First-principles data

Formula  Symmetry  Theory  Result
ZrSiS  P4/nmm  DFT-PBEsol  product of λ and the phonons' mean square energy 136 meV²; logarithmic mean energy of the phonons that couple 29.7 meV
Pd₆PrSi₄  P-6m2  DFT (r2SCAN)  resistivity at 300 K of a square wire 8 nm wide in r2SCAN 32.0 μΩ cm